Fe$_{2}$Co$_{4}$SiGe$_{3}$ [Pmm2, No. 25] was studied in OFR2 (remark: doubtful: it includes the strain energy of another functional's geometry), where its energy of mixing from FeCo2Ge2 and FeCo2Si2 in the Pmma structure equals 3.372 meV/atom.